DFT results

HSE06 hybrid DFT run on C interstitial near the 4H-SiC(11-20)/nitrided SiO2 interface, d = 7.3 Å into 4H-SiC (interface 2), q = +2: 1 C + 2 Si bonded, q = -2: 1 C + 3 Si bonded (remark: one site in one model; this method missed its lab check) finished: (-1/-2) charge transition level above the VBM of 4H-SiC = 2.85 eV, ε(-1/-2) relative to the conduction band minimum of 4H-SiC, measured downward = 0.28 eV, (-1/-2) charge transition level above the VBM of amorphous SiO2 = 5.45 eV, (-1/-2) charge transition level below the CBM of amorphous SiO2 = 2.02 eV